Within vdW-DF-cx, hexagonal ZnNaCO3F [P-6m2, #187] (6 GPa) is found to have an atomic volume of 10.7 Å³ per atom.

Within PBE+U, tetragonal Ni10EuP2 [P4/nmm, #129] is found to have a net magnetic moment μ of 0.49 μB per atom.

MgCu6Zn [P4/mmm] was studied in r²SCAN+D4, where its mean density of states in a window of roughly ±0.2 eV centred on E_F equals 0.282 states/eV per atom.

trigonal Zn3HgS3Se [P3m1, #156] (+2% uniaxial strain parallel to [1-100]) was studied in MACE-MPA-0 (machine-learned potential), where its atomic volume equals 22.8 Å³ per atom.